DFT results

Calculations on Pt₂PdFe₃ (Cmmm, no. 65) with r²SCAN+rVV10 yield a largest site-resolved magnetic moment of 3.28 μB, a saturation magnetization of 1.51 T, an absolute DOS spin polarization at E_F of 57 % and an energy advantage of parallel spin alignment over the best alternative arrangement of 45 meV per magnetic atom.
Calculations on CuSrK₂ (P3̄m1, no. 164) with r2SCAN yield an intrinsic resistivity at 300 K of 7.1 micro-ohm cm.
With Boltzmann equation in PET-MAD (on a structure that the potential relaxed and DFT didn't), we obtain for LiLaF4 (I41/a) (temperature: 300) an average κ_L at room temperature (MLIP, BTE) of 3.20 W m-1 K-1, a lattice thermal conductivity along the most conductive direction at room temperature from the Boltzmann transport equation with a machine-learned potential of 3.70 W m-1 K-1, a κ_L along the lowest-κ direction at room temperature (MLIP, BTE) of 3.00 W m-1 K-1, an anisotropy factor κ_lat(max)/κ_lat(min) at room temperature from the BTE with MLIP force constants of 1.23, an isotopically pure mean κ_L at room temperature (MLIP, BTE) of 3.20 W m-1 K-1 and a mean frequency-normalised phonon linewidth at room temperature from MLIP-based Boltzmann transport of 2.8 %.
With HSE06, we obtain for ZnMo3S4 (P1) a calculated minimum direct energy gap of 1.88 eV.
Calculations on Li₃F₂ (P3̄m1, no. 164) with r²SCAN+rVV10 yield a heat of formation of -2.48 eV/atom.
Calculations on LiSb₅S₈ (P1̄, no. 2) with r²SCAN+rVV10 yield a static relative permittivity of 44.4.
Calculations on MoZrBi₂O₈ (C2, no. 5) with HSE06 yield a calculated minimum direct energy gap of 2.63 eV and a mass per unit volume of 7.55 g/cm^3.
Calculations on PtMgI₆ (P312, no. 149) with optB86b-vdW yield a net spin moment of 0.00 Bohr magnetons per atom.
With r²SCAN+rVV10, we obtain for Bi₄O₇ (Cmcm, no. 63) (ISPIN = 1) a mass per unit volume of 9.67 g/cm^3 and an E_coh of 3.96 eV/atom.
With r²SCAN, of the electrons alone, at long wavelengths, we obtain for Rb₂TeI₂Cl₄ (I4/m, no. 87) a linear birefringence of 0.292 and a refr. index of 1.949.
Calculations on TlOBr (R-3m) with HSE06 yield a calculated bandgap energy of 1.24 eV.
With HSE06+D3, we obtain for Bi2S2ICl (Pmm2) a calculated bandgap energy of 1.79 eV.
With r2SCAN, we obtain for V₂GeC MAX phase a line resistivity at 8 nm linewidth and 300 K (square cross-section, r2SCAN) of 43.0 micro-ohm cm.
With r²SCAN+rVV10, we obtain for Hg₄SbTe₃ (P4̄3m, no. 215) a mass per unit volume of 7.91 g/cm^3, an energy above the convex hull of competing phases of 79 meV per atom, an E_coh of 1.68 eV/atom and a total DOS at the Fermi energy of 0.42 per eV per atom.
With r2SCAN, we obtain for Ti₃Te (Pm3̄m, no. 221) a largest site-resolved magnetic moment of 0.46 μB, a saturation magnetization of 0.00 T, an absolute DOS spin polarization at E_F of 0.0 % and an energy advantage of parallel spin alignment over the best alternative arrangement of -4 meV per magnetic atom.
With r2SCAN, we obtain for Ba2AsH (P-3m1) a mass per unit volume of 4.38 g/cm^3, an energy above the convex hull of competing phases of 145 meV per atom and an E_coh of 3.27 eV/atom.